Simulation summary

r2SCAN+rVV10 run on rhombohedral VTcBr₆ (R3, #146) finished: E_f = -0.88 eV atom⁻¹
DFT (r2SCAN) run on TaMn4Ni (P4/mmm) finished: E_f = -0.11 eV atom⁻¹
HSEsol run on CsMg4P3 (R-3m) finished: E_f = -0.72 eV atom⁻¹
r2SCAN+U run on pyrochlore Lu₂V₂O₇ finished: E_f = -3.18 eV atom⁻¹
DFT (PBE) run on tetragonal Bi₂GeO₄F₂ (I4/mmm, #139) finished: E_f = -1.58 eV atom⁻¹
r2SCAN+rVV10 run on hexagonal Cs₃Sn₃Bi (P6₃, #173) finished: E_f = -0.33 eV atom⁻¹
DFT (r2SCAN) run on cubic CoRuBe₂ (Fm-3m, #225) finished: E_f = -0.18 eV atom⁻¹
r2SCAN+rVV10 run on orthorhombic Zr₃O₅Se (Pmmn, #59) finished: E_f = -3.40 eV atom⁻¹
r2SCAN+rVV10 run on triclinic SbAs₇ (P1, #1) finished: E_f = 0.04 eV atom⁻¹
r2SCAN+rVV10 run on Lu2SnTe4 (Fd-3m) finished: E_f = -1.08 eV atom⁻¹
DFT (r2SCAN) run on rhombohedral Lu₃InO₆ (R3, #146) finished: E_f = -3.31 eV atom⁻¹
DFT (r2SCAN) run on TaFeGe (Pnma) finished: E_f = -0.28 eV atom⁻¹
DFT (r2SCAN) run on AgAl4BS8 (F-43m) finished: E_f = -0.82 eV atom⁻¹
DFT (r2SCAN) run on hexagonal Hf₂Zr₂Al₃ (P6/mmm, #191), treated as non-magnetic finished: E_f = -0.49 eV atom⁻¹
DFT (r2SCAN) run on cubic Ni₃PtB (Pm-3m, #221) finished: E_f = 0.05 eV atom⁻¹
r2SCAN+rVV10 run on trigonal NaScZr₂Se₆ (P-31m, #162) finished: E_f = -1.66 eV atom⁻¹
r2SCAN+rVV10 run on orthorhombic Cs₃Rb₂Ca₂Cl₉ (Cmc2₁, #36), treated as non-magnetic finished: E_f = -2.51 eV atom⁻¹
r2SCAN+rVV10 run on CsAu (Fm-3m) finished: E_f = -0.21 eV atom⁻¹
r2SCAN0 run on beta-NaCaAlF₆ finished: E_f = -3.93 eV atom⁻¹
DFT (r2SCAN) run on cubic NiBe (P2₁3, #198) finished: E_f = -0.29 eV atom⁻¹
r2SCAN+D3 run on Cu6SI4 (P3m1) finished: E_f = -0.11 eV atom⁻¹
DFT (r2SCAN) run on hexagonal RhB, treated as non-magnetic finished: E_f = -0.21 eV atom⁻¹
r2SCAN+rVV10 run on orthorhombic Li₂CO₃ (Imm2, #44) finished: E_f = -2.04 eV atom⁻¹ [measured: Li2CO3 (C2/c): formation enthalpy -1215.9 kJ/mol (298 K)]
HSEsol run on orthorhombic RbMgAuS₂ (Cmme, #67) finished: E_f = -1.12 eV atom⁻¹
DFT (r2SCAN) run on tetragonal Ti₄MoSiB₂ (I4/mcm, #140) finished: E_f = -0.75 eV atom⁻¹
r2SCAN+rVV10 run on Zn5Te3S2 (I-4m2) finished: E_f = -0.65 eV atom⁻¹
r2SCAN+rVV10 run on hexagonal FeBrCl (P6₃mc, #186) finished: E_f = -0.92 eV atom⁻¹
DFT (r2SCAN) run on YIrB (I41md) finished: E_f = -0.74 eV atom⁻¹
r2SCAN+rVV10 run on beta-Be(OH)₂ finished: E_f = -1.86 eV atom⁻¹ [measured: formation enthalpy -905 kJ/mol (orthorhombic)]
DFT (PBE) run on LaOsIr3B4 (P2) finished: E_f = -0.53 eV atom⁻¹
r2SCAN+U run on KFe2Cr2O7 (P312) finished: E_f = -1.98 eV atom⁻¹
DFT (r2SCAN) run on BaSi2 (I41/amd), no spin finished: E_f = -0.39 eV atom⁻¹ [measured: BaSi2 (Pnma): formation enthalpy -36.6 kcal/mol, or -0.529 eV/atom (298 K)]